PBE0-D3(BJ)//ωB97X-D3(BJ) gives the gas-phase abstraction ScCp2Cl + SiH3 → ScCp2 + SiH3Cl (remark: the same calculation in ωB97M-V missed its lab check on transition metals' reaction enthalpies) a reaction enthalpy at 298 K of 31.3 kJ/mol.
ωB97M-V//ωB97X-D3(BJ) gives the gas-phase conversion of MoO(OH)Cl3 to MoO(OH)2Cl2 via protonolysis by H2O with release of HCl (remark: this method missed its lab check on transition metals' reaction enthalpies) a reaction enthalpy at 298 K of -8.7 kJ/mol, a Gibbs energy of reaction at 100 °C and 1 bar of -3.2 kJ/mol, a Gibbs energy of reaction at 200 °C and 1 bar of -2.3 kJ/mol, a Gibbs energy of reaction at 300 °C and 1 bar of -1.5 kJ/mol and a Gibbs energy of reaction at 400 °C and 1 bar of -0.9 kJ/mol.
PW6B95-D3(BJ)//ωB97X-D3(BJ) predicts that the gas-phase protolysis Ir(EtCp)(CO)2 + HCOOH → Ir(HCOO)(CO)2 + EtCpH (EtCpH: 1-ethylcyclopentadiene) (remark: the same calculation in ωB97M-V missed its lab check on transition metals' reaction enthalpies) has a reaction enthalpy at 298 K of 69.7 kJ/mol.
ωB97M-V//ωB97X-D3(BJ) gives the gas-phase oxidative addition Ir(EtCp) + SiHCl3 → IrH(SiCl3)(EtCp) (remark: this method missed its lab check on transition metals' reaction enthalpies; strong spin-orbit coupling is left out; an atom bridges the metal and another atom in the product) a reaction enthalpy at 298 K of -361.7 kJ/mol, a Gibbs energy of reaction at 100 °C and 1 bar of -285.7 kJ/mol, a Gibbs energy of reaction at 200 °C and 1 bar of -264.5 kJ/mol, a Gibbs energy of reaction at 300 °C and 1 bar of -243.4 kJ/mol and a Gibbs energy of reaction at 400 °C and 1 bar of -222.3 kJ/mol.